According to PBEsol ΔSCF on r2SCAN+rVV10 geometries, a C atom (in C8H21HfN2O2; bonded to 2 H, O and C; one of 2 alike) of the adsorbed product of the step O-Hf(NEtMe)3* + glycol → O-Hf(NEtMe)2(OCH2CH2OH)* + HNEtMe (earlier: Hf(NEtMe)4 binds at O-H and loses NEtMe as HNEtMe) on (101) face of alpha-cristobalite SiO2 carrying 4.9 hydroxyls per square nanometre as single silanols (coverage 0.61 per nm²) (remark: its lab check passed, but had no case like this; the product may have lower forms) has a binding energy Eb of the carbon 1s level with respect to the vacuum level of the surface without adsorbates (calibrated to one measured line) of 292.34 eV.